Simulation summary

Crystal & Symmetry & System & Method & Remark & Result \\
\hline
L12 MnZn$_{3}$ & - & - & r2SCAN & - & E$_{f}$ -0.10 eV per atom \\
Li2GeC3I4 & P-3m1 & - & r2SCAN+rVV10 & - & density ρ 4.12 g/cc; crystal binding energy relative to isolated atoms 4.23 eV per atom; N(E$_{F}$) 0.003 per eV per atom \\
Li3LuSb2 & P-3m1 & - & r2SCAN & - & total magnetic moment per atom 0.00 μB/atom \\
molybdenum tetrafluoride (MoF$_{4}$) & Fddd & - & r2SCAN+rVV10 & - & total magnetic moment per atom 0.40 μB/atom \\
LaNi$_{2}$B$_{2}$ & I4/mmm & spin-unpolarized & r2SCAN & - & E$_{f}$ -0.40 eV per atom \\
lanthanum nickel borocarbide (LaNi$_{2}$B$_{2}$C) & I4/mmm & - & PBE & - & total magnetic moment per atom 0.00 μB/atom \\
Mn$_{2}$VCl$_{6}$ & P$\bar{3}$1m & - & r2SCAN+U+rVV10 & - & volume per atom 21.5 A^3/atom \\
Zr$_{2}$Ir$_{2}$Sn & P4/mbm & - & PBE & - & E$_{f}$ -0.75 eV per atom \\
Ag$_{2}$MnSnSe$_{4}$ & Pmn2$_{1}$ & - & PBE & - & calculated band gap E$_{g}$ 0.08 eV \\
thenardite-type cadmium orthosilicate & - & - & PBE & - & volume per atom 13.0 A^3/atom \\
CuCrO(AsO$_{4}$) & C2/c & - & r2SCAN+rVV10 & the magnetic order is undecided & total magnetic moment per atom 0.25 μB/atom \\
CsCuO$_{2}$ & I4$_{1}$/amd & - & PBE & - & calculated band gap E$_{g}$ 0.97 eV \\